Simulation summary

compound & symmetry & functional & result \\
\hline
Rb12Au6O & R-3 & r2SCAN & mean Bader basin volume (Rb) 37.4 Å³; mean Bader basin volume (Au) 62.3 Å³; mean Bader basin volume (O) 23.1 Å³ \\
Ca3Pt & Cmcm & r2SCAN+rVV10 & mean Bader basin volume (Ca) 22.0 Å³; mean Bader basin volume (Pt) 54.9 Å³ \\